{"compound": "NbVMoRu", "space_group": "P4mm", "method": "r2SCAN", "interband ε2 at 3 eV": 25, "interband ε2 at 5 eV": 14}
{"compound": "C8H4FNO2", "space_group": "P21/c", "method": "r²SCAN+rVV10", "enthalpy of formation [eV/atom]": -0.3}
{"compound": "Na3ReCl7", "space_group": "Cm", "method": "r²SCAN+rVV10", "magnitude of the Re spin magnetic moment with spin-orbit coupling [μB]": 1.78}
{"compound": "BaSr2CaRh", "space_group": "P4/mmm", "method": "r2SCAN", "small-sphere absorption in water over the 400–700 nm range [μm²/μm³]": 31, "small-sphere absorption in water over the 700–1350 nm range [μm²/μm³]": 10}
{"compound": "C6H5BrN2O", "space_group": "P21/c", "method": "r²SCAN+rVV10", "K0 [GPa]": 13}
{"compound": "Ba3Pt8Sn", "space_group": "R3m", "method": "r2SCAN", "occupation n_5p per Ba atom": 5.9, "EF-referenced center of mass of the occupied Ba 5p partial DOS [eV]": -13.29, "occupation n_5d per Pt atom": 9.1, "EF-referenced center of mass of the occupied Pt 5d partial DOS [eV]": -3.02, "occupation n_5s per Sn atom": 1.7, "EF-referenced center of mass of the occupied Sn 5s partial DOS [eV]": -7.07}
{"compound": "Ca6GeO8", "space_group": "Fm-3m", "method": "r2SCAN", "K0 [GPa]": 116}
{"compound": "Li2CaGeO4", "space_group": "I-42m", "method": "r2SCAN", "energy separation between the two highest valence bands [eV]": 0.25}
{"compound": "HfTi2Al", "space_group": "Cmcm", "method": "r2SCAN", "magnitude of the Ti spin magnetic moment with spin-orbit coupling [μB]": 0.34}
{"compound": "EuCd2As2", "space_group": "P-3m1", "method": "r²SCAN+rVV10", "real part of the dielectric function at 633 nm": 13, "optical dielectric constant (imaginary part, 633 nm)": 5.0}
{"compound": "C16H18Cl2N2OZn", "space_group": "P-1", "method": "r²SCAN+rVV10", "mean Bader effective charge QB of N [e]": -1.35, "mean Bader effective charge QB of H [e]": 0.06, "mean Bader effective charge QB of Zn [e]": 1.19, "mean Bader effective charge QB of C [e]": 0.19, "mean Bader effective charge QB of O [e]": -1.16, "mean Bader effective charge QB of Cl [e]": -0.68}
{"compound": "CaLaO2(O2)", "space_group": "Cm", "method": "HSE06", "calculated smallest direct band-gap energy Eg,dir [eV]": 1.96}